DFT results

gas-phase protolysis Co(acac)2 + HCl → Co(acac)Cl + Hacac, Hacac: acetylacetone (enol), acac: acetylacetonate; transition-state theory with Eckart tunneling on r2SCAN-D4//ωB97X-D3(BJ) (remark: the same calculation in ωB97M-V missed its lab check on rates); log10 rate constant (cm3 molecule-1 s-1, 100 °C, high-P limit) -13.0; log10 rate constant (cm3 molecule-1 s-1, 200 °C, high-P limit) -12.9; log10 rate constant (cm3 molecule-1 s-1, 300 °C, high-P limit) -12.8; log10 rate constant (cm3 molecule-1 s-1, 400 °C, high-P limit) -12.8
gaseous Ru(dmpd)2, name: bis(2,4-dimethylpentadienyl)ruthenium; PBE0-D3(BJ)//ωB97X-D3(BJ) (remark: not checked against measurements); vertical IP 6.92 eV; adiabatic IE 6.38 eV